Simulation summary

crystal, space group, system, theory, remark, result
reaction Ni(acac)2* → Ni(CH3C(O)CHC(CH2)O)(acac)* + H* on Al-terminated NiAl(100), -, acac: acetylacetonate, optB88-vdW//rev-vdW-DF2, the same calculation in rev-vdW-DF2 missed its lab check, E_a from the adsorbed reactant 0.81 eV; transition-state energy relative to the gas-phase reactant -6.06 eV
"single Al adatom at an Bi-substituted A-type step of Al(111), with every second edge atom replaced by Bi", -, -, GGA-PBEsol, "the adatom is metastable, as it's lower once it enters or rearranges the surface; the added element's arrangement is assumed", "adsorption energy difference between the foot of the step and the terrace (step minus terrace, negative if the step is favored) -0.538 eV"
cubic In2O3, -, "Ga_{In}–Va_{In}, In sites with 6 O ligands, mean bond length 2.19 Å, and 6 O ligands, mean bond length 2.19 Å, net spin moment 0 μB when the charge is -1 and 1 μB when it is -2, metastable geometry at charge -1", r²SCAN, "a lower electronic state was found; one charge is never the lowest (negative U); one vibration describes it poorly; the host also self-traps holes; such barriers missed their lab check, and real ones can be far lower", "hole capture barrier E_b (classical, CCD, initial charge state q = -2) 0.00 eV"
gaseous Se(SiMe3)F, -, name: fluoro(trimethylsilyl)selenium, binary-encounter-Bethe (BEB) theory on G0W0 levels//ωB97X-D3(BJ), not checked against measurements, electron energy at the ionization cross section maximum 72 eV
amorphous In-Ga-Zn oxide (In:Ga:Zn = 5:1:6), -, "O atom (bonded to 3 In at 2.06 to 2.12 Å), defect-free, quenched sample 7", LAK on r²SCAN geometries, such values missed their lab check; a learned potential made the glass, electric quadrupole coupling constant C_Q of the O-17 nucleus 4.54 MHz
ordered Ga0.75Al0.25P, P-43m, "point defect Ge_{Al}, ordered alloy", r²SCAN, -, germanium Bader net charge at a total defect charge of +1 0.78 e
amorphous InGaZnO4 quenched at 3 K/ps, -, "O atom (neighbours Zn at 2.03 Å (which has 4 O), In at 2.16 Å (5 O), In at 2.17 Å (6 O), In at 2.31 Å (5 O)), undefected host, quenched structure no. 7, broadening width 1 eV, energies corrected to reproduce the experimental peak in ZnO", r²SCAN with a full core hole, not checked against measurements; a learned potential made the glass, height of the only peak in the O K-edge absorption cross-section 1.07 Mb
(0001)-oriented α-Al2O3 with its surface hydroxylated to 15.3 bridging OH per nm², -, "C atom (in C4H10O2Sb; bonded to 2 H, O and C; one of 2 alike) of the adsorbed product of the step O-H* + Sb(OEt)3 → O-Sb(OEt)2* + EtOH, areal coverage of 0.73 per square nanometer", r²SCAN ΔSCF on r²SCAN+rVV10 geometries, not checked against measurements; the product may have lower forms, "initial-state part of the C 1s shift (relative to C bonded to 2 H, O and C in gaseous Sb(OEt)3) -0.63 eV"
gallium arsenide GaAs, -, "Ga_{As}–Li_{i}, most favourable atomic arrangement for each defect charge", DD-r²SCAN, -, "lowest of the three principal elastic dipole components, charge -1, Fermi level pinned to the VBM (positive = lattice dilation) 4.6 eV; P_2 (principal elastic dipole components ordered P_1 ≤ P_2 ≤ P_3, positive = expansive), q = -1, E_F = E_VBM 4.6 eV; maximum principal elastic dipole, charge -1, E_F − E_VBM = 0 (positive for expansion) 6.4 eV"
oxidation of the Si-Si bond in the SiH3-SiH3 cluster (a model for silicon) by the HO2⁻ anion in aqueous medium, -, "etchant 1 mol dm⁻³, 1 additional explicit solvent water, stepwise oxidation", ωB97M-V/C-PCM//B3LYP-D4, this method missed its lab check; the change with temperature is unreliable; with so few waters the barrier may be far off, base-10 logarithm of the per-bond Eyring rate in s⁻¹ at 80 °C and an etchant concentration of 1 mol L⁻¹ 8.7
monoclinic HfO2, P21/c, "Sn on Hf's site next to W on Hf's site, charge +1, spin 1/2, about C1 symmetry, nucleus: O with 1 W at 1.93 Å and 2 Hf at 2.17 Å, 1.93 Å from the atom with the most spin", PBEsol on HSE06 geometries, "the sign means little, as η is near 1", ¹⁷O nuclear quadrupole coupling e²Qq/h 2.35 MHz
bare Cu2O(111), -, "surface Cu atom (bonded to O, and to C of the adsorbate; 0.6 Å below the adsorbate-free surface's top heavy atom) beside reacted Hf(MeCp)2Me(OMe) (split into C13H17HfO (on O) and CH3 (on Cu)), coverage 0.81 per nm²", PBEsol ΔSCF on r²SCAN+rVV10 geometries, "its lab check passed, but had no case like this; another termination may be more stable; the surface is metastable, as it has a lower form; includes a rearrangement of the slab; its calibration, in a metal, may not carry over; other products may be lower; less sure for a transition metal in a compound", binding energy E_b of the copper 2p3/2 level with respect to the vacuum level of the surface without adsorbates (calibrated to one measured line) 937.45 eV
SiC, P6_3mc, "B_i at the Si core of the vacancy-type Frank partial, 4H polytype, b = 1/4[0001], line direction ⟨11-20⟩, fault plane (0001), lowest-energy core found, one defect every 12.3 Å along the line", r²SCAN, not checked against measurements, core-site defect level (+1/0) above bulk E_v 1.38 eV; core-site defect level (0/-2) above bulk E_v 1.59 eV; bulk defect level (+3/+2) above E_v 0.56 eV; bulk defect level (+2/+1) above E_v 1.12 eV; bulk defect level (+1/-1) above E_v 2.16 eV
Ag dissolved interstitially in a-SiCN:H with 39% H, -, "+1 charge state, average over supercells", r²SCAN, the glass is a bond-switching model, Bader charge of Ag at the migration saddle point 0.57 e; net spin moment at the migration saddle point 0.0 Bohr magnetons; nearest-neighbor distance of Ag at the transition state of migration 1.94 Å; host strain energy at the saddle point of the hop 0.58 eV
"Si dangling bond (backed by one Ge, one O and one Si) with added F near the interface of SiO2 on Si0.5Ge0.5(001) strained to Si", -, "Si0.5Ge0.5 side of interface 2, d = 0.7 Å", r²SCAN, "one site in one model; the site was built around H, so may be tight; a lower structure may be missing; not checked against measurements", "ΔE_rxn for passivation at E_F = (E_C + E_V)/2 of Si0.5Ge0.5 (molecular F2 reservoir, negative = exothermic) -4.95 eV; ΔE_pass for HF → 1/2 H2 passivation (exothermic < 0), E_F at midgap of Si0.5Ge0.5 -2.13 eV"
amorphous SiO2 with 4.1 OH/nm², -, "band of the O-H stretch of OH bonded to Hf (the higher in wavenumber of 2 such; one mode per cell) at the reacting site after the step O-H* + O-Hf(OH)3* → (O)2Hf(OH)2* + H2O (earlier: HfCl4 binds at O-H and loses Cl as HCl, then H2O replaces the grafted group's Cl with OH, releasing HCl (three times)), cell covering 1.5 square nanometres", rev-vdW-DF2, "not checked against measurements; one small patch, and a learned potential made the glass; the product may have lower forms", IR intensity per cell with the field normal to the surface 180 km/mol
gas-phase ion-pair formation e⁻ + Mg(OH)(hfac) → Mg(hfac)⁺ + OH⁻ + e⁻, -, hfac: hexafluoroacetylacetonato, ωB97M-V//ωB97X-D3(BJ), not checked against measurements, 0 K thermochemical threshold energy 9.81 eV
beta-Ga2O3, -, "Be_{Ga}–Hf_{Ga}, most favourable atomic arrangement for each defect charge", r²SCAN, the supercell may bias an open shell's anisotropy; not checked against measurements, "strain derivative of the defect formation energy, dE_f/dε, for biaxial tension in the (001) plane, q = +1, E_F at the VBM 4 meV/%; rate of change of formation energy with axial tensile strain, stress applied along [100] only, charge +1, electron chemical potential at the valence band maximum 3 meV/%"
anatase TiO2, I4_1/amd, "Y_{Ti}–H_{i}, charge +1, spin 1/2, about Cs symmetry, nucleus: O with 2 Ti at 2.13 Å and 1 Y at 2.34 Å, with the most spin", DD-PBE0 on HSE06 geometries, "a lower, rearranged state exists", ¹⁷O isotropic hyperfine coupling constant -41.5 MHz; ¹⁷O dipolar hyperfine coupling T (A∥ = a_iso + 2T) -126 MHz; ¹⁷O nuclear quadrupole coupling e²Qq/h -14.1 MHz; integrated spin magnetization in the atom's Voronoi volume 0.864 electrons
SrF2(111), -, "reaction SrI* + F* + HI(g) → SrI2* + HF(g) at a top Sr atom (originally bonded to 7 F), simulation cell with a 1.29 nm² cross-section parallel to the surface", HSE06-D3(BJ)//r²SCAN+rVV10, not checked against measurements; a state may be metastable, reaction energy of the ligand uptake step -0.32 eV
pristine platinum (111) substrate, -, "N atom (in H3NSi3; bonded to 3 Si, and to Pt of the surface) of reacted trisilylamine (split into H3NSi3 (on Pt) and 6 × H (on Pt)), areal coverage of 0.94 per square nanometer", r²SCAN ΔSCF on r²SCAN+rVV10 geometries, "its lab check passed, but had no case like this; other products may be lower", "E_B(N 1s) (E_F = 0, calibrated to one experimental line) 397.00 eV"
silicon on titanium's site in a stack of monoclinic HfO2(010) sandwiched between TiN(001) electrodes with 7.5 more oxygen atoms per nm², -, "in the interfacial atomic layer of the electrode at interface 1, 5 N and 1 O nearest neighbours, areal density 9.4×10¹³ cm⁻²", HSE, one site in one model, net Bader charge of the Si atom 3.14 e
InGaZnO4 (R3m) with Sb on 6.25% of the Ga sites (7.7×10²⁰ cm⁻³), -, "crystal with Ga and Zn in separate layers, periodic array of neutral dopants, at the undoped r2SCAN lattice, site symmetry 3m", r²SCAN, "not checked against measurements; another form is close in energy, and other methods may prefer it", stress-free strain along c 0.304 %; in-plane lattice strain (⊥ c) on relaxing the cell 0.384 %; doping-induced linear strain coefficient β (ε = βN) 4.66 Å³; calculated lattice-strain component of ΔE_g upon doping -0.040 eV
metathesis reaction SnCl2 + Al(C2H5)3 → Sn(C2H5)Cl + Al(C2H5)2Cl in the gas phase, -, -, PW6B95-D3(BJ)//ωB97X-D3(BJ), not checked against measurements, enthalpy of the singlet transition state for step 2 of 2 relative to the separated reactants at 298 K -73.7 kJ/mol